Simulation summary

When ZrVCl₆ in Fm3̄m is calculated with r2SCAN meta-GGA (remark: not the ground state), the magnetic moment is 0.38 μ_B/atom. When CoAg in P-6m2 is calculated with LDA (VWN), the magnetic moment is 0.84 μ_B/atom. When ordered Ba₀.₅Sr₀.₅MnO₃ in P6̄m2 (-2.4% uniaxial strain along [1-100]) is calculated with DFT (PBE) (remark: not the ground state), the magnetic moment is 0.60 μ_B/atom. When yttrium chromite (YCrO₃) in Pnma (spins ferromagnetic) is calculated with AM05, the magnetic moment is 0.60 μ_B/atom. We ran PBE+U on CuInMn2O6 in C2/c and found that its magnetic moment is 0.00 μ_B/atom. We ran DFT (PBE) on ZrMn₆Al₃As₃ in P6̄m2 (+4.5% biaxial strain in the (0001) plane) and found that its magnetic moment is 0.93 μ_B/atom. Experiment gives unstrained Fe (Im-3m) a saturation moment per atom of 2.22 μB (bulk). When iron (Fe) in Im3̄m (-1.6% biaxial strain in the (001) plane) is calculated with WC, the magnetic moment is 2.00 μ_B/atom. When Sr₂CrZn₄Ge in Cmcm is calculated with DFT (PBE), the magnetic moment is 0.47 μ_B/atom. When tetragonal La₂CoO₄ in I4/mmm (+2% biaxial strain in the (110) plane, other dimensions held) is calculated with DFT (PBE), the magnetic moment is 0.29 μ_B/atom. When Mg2CuZnO4 in Amm2 is calculated with DFT (PBE), the magnetic moment is 0.12 μ_B/atom. When Mn₂SbPSe₆ in R3 (+2.4% biaxial strain in the (0001) plane) is calculated with optB88-vdW, the magnetic moment is 0.80 μ_B/atom. Experimentally, BiFeO3 (perovskite) has a saturation moment per atom of 0.01 μB (in a saturating field, 5 K, weak ferromagnetism of canted antiferromagnet, epitaxial film, SQUID magnetometry). We ran PBE+U on α-bismuth ferrite (+1% uniaxial strain along [0001]) and found that its magnetic moment is 0.00 μ_B/atom.